Computed values

Compound & System & Method & Remark & Voronoi spin population of the atom [electrons] \\
\hline
ferroelectric orthorhombic HfO$_2$ & Hf-site Y complexed with Hf-site Y, charge -1, spin 1/2, about C1 symmetry, nucleus: Hf with 7 O at 2.05 to 2.21 Å, 2.12 Å from the atom with the most spin & PBEsol on HSE06 geometries & this charge is never the stable one; the electron may be partly the host's own & -0.009 \\